Simulation summary

rev-vdW-DF2 run on LaOsGe3 [No. 107] finished: formation energy = -0.44 eV per atom
r2SCAN run on Rb2Ra2O3 [C2/m] finished: formation energy = -1.89 eV per atom
r2SCAN+SOC run on BeCu2SnSe2S2 [No. 5] finished: formation energy = -0.55 eV per atom
r2SCAN run on Co3GaAl2 [No. 123] finished: formation energy = -0.42 eV per atom